formula	space group	case	functional	remark	result
amorphous In-Ga mixed oxide with a molar In-to-Ga ratio of 1:5	-	H atom (neighbours Ga at 1.59 Å (which has 3 O); nearest O at 2.59 and 2.69 Å) at an O vacancy holding one H (charge +1; as H on metal; the missing O was bonded to 4 Ga; nearest metals Ga at 1.9 Å, Ga at 2.2 Å, Ga at 2.3 Å, Ga at 2.5 Å and Ga at 3.3 Å)	HSE06 on r2SCAN geometries	such values missed their lab check, which had only other elements; a learned potential made the glass	quadrupole coupling C_Q of ²H 0.073 MHz; field-gradient asymmetry η 0.10
zinc-blende GaP	F-43m	N on P's site next to S on P's site, charge +1, atom: S with 4 Ga at 2.43 to 2.52 Å, part of the defect	r2SCAN ΔSCF	such values missed their lab check, which had only other elements; one k-point can split like atoms by about 0.3 eV	core-level S 2p binding-energy shift (relative to S on P's site at charge +1) -0.09 eV; initial-state part of the S 2p shift (relative to S on P's site at charge +1) -0.08 eV; final-state (screening) part of the S 2p shift (relative to S on P's site at charge +1) -0.01 eV
amorphous SiO2 with 1.4 free OH per nm²	-	reaction Si(tfac)3* + Htfac(g) → Si(tfac)4* + H* (on O) (tfac = trifluoroacetylacetonate) at a top Si atom (originally bonded to 4 O), 1.45 nm² cell	rev-vdW-DF2//r2SCAN+rVV10	not checked against measurements; a state may be metastable; another Si also takes a fifth neighbour, which the equation doesn't show; crowded by its periodic images; one patch of a glass that a learned potential made; the site is in a strained three-membered ring; the surface is metastable, as it has a lower form	reaction energy of the ligand's uptake -0.55 eV
reaction Ru(CH3)Cp(CO)2* → Ru(cyclo[CCHCHCHCH])(CH3)(CO)2* + H* on Ru(0001) precovered with 1.9 (Cp) per nm²	-	1.59 nm² cell	rev-vdW-DF2	-	C-H distance in the transition state (breaking bond) 1.48 Å; magnitude of the transition state's imaginary frequency (rigid slab) 837 cm-1; net Bader charge on the adsorbate in the transition state -1.33 e; zero-point correction to the forward barrier -0.16 eV
gas-phase dissociation LaCp2H → LaCp2 + H	-	-	ωB97M-V//ωB97X-D3(BJ)	not checked against measurements	bond dissociation energy at 0 K 3.02 eV
ferroelectric LiNbO3	R3c	Ni on Nb's site	r²SCAN	this charge state isn't settled	Bader charge of the Ni atom (defect charge +3) 1.60 e; Bader charge of the Ni atom (defect charge +2) 1.58 e; Bader charge of the Ni atom (defect charge +1) 1.58 e; Bader charge of the Ni atom (defect charge -1) 1.61 e; Bader charge of the Ni atom (defect charge -2) 1.52 e; Bader charge of the Ni atom (defect charge -3) 1.37 e
the gas-phase protolysis WCl6 + (CH3)3CNH2 → W((CH3)3CNH)Cl5 + HCl	-	-	transition-state theory with Eckart tunneling on r2SCAN-D4//ωB97X-D3(BJ)	the same calculation in ωB97M-V missed its lab check on rates	log10 of the rate constant in cm³ molecule⁻¹ s⁻¹ (100 °C, high-pressure limit) -27.3; log10 of the rate constant in cm³ molecule⁻¹ s⁻¹ (200 °C, high-pressure limit) -24.7; log10 of the rate constant in cm³ molecule⁻¹ s⁻¹ (300 °C, high-pressure limit) -23.0; log10 of the rate constant in cm³ molecule⁻¹ s⁻¹ (400 °C, high-pressure limit) -21.8
monoclinic HfO2	-	lanthanum incorporated on the hafnium sublattice neighboring zirconium incorporated on the hafnium sublattice, charge +1, spin 1, about C1 symmetry, nucleus: La with 7 O at 2.31 to 2.42 Å, part of the defect, 2.34 Å from the atom with the most spin	HSE	the isotropic part lacks core polarization	isotropic ¹³⁹La hyperfine coupling a 93.5 MHz; axial ¹³⁹La hyperfine coupling b (A∥ = a + 2b) -17.2 MHz